DFT results

According to PBEsol, HfZrCo2Pd2Zn2 (P-4m2) has an E$_f$ of -0.43 eV atom⁻¹.
At the WC level, Sr$_4$CaS$_5$ (I4/mmm, tetragonal) shows an E$_f$ of -2.41 eV atom⁻¹.
At the r2SCAN level, VNi$_2$Si (P2$_1$/m, monoclinic) shows an E$_f$ of -0.40 eV atom⁻¹.
According to LDA, C$_{18}$H$_4$Cl$_4$N$_4$S$_4$ (P$\bar{1}$, triclinic) (remark: doubtful: it includes the strain energy of another functional's geometry) has an E$_f$ of 0.03 eV atom⁻¹.
At the MACE-MPA-0 (machine-learned potential) level, Ag$_{12}$Sn$_2$BiAs (I4/mmm, tetragonal) shows an E$_f$ of 0.03 eV atom⁻¹.
At the PET-OMat-S (machine-learned potential) level, Fe$_2$PtCu$_8$ (C2/m, monoclinic) shows an E$_f$ of 0.03 eV atom⁻¹.
At the PBEsol level, Au3Sn4 (C2/m) shows an E$_f$ of -0.19 eV atom⁻¹.
At the PET-OMat-S (machine-learned potential) level, TiIr$_4$Al$_3$ (P4/mmm, tetragonal) shows an E$_f$ of -0.95 eV atom⁻¹.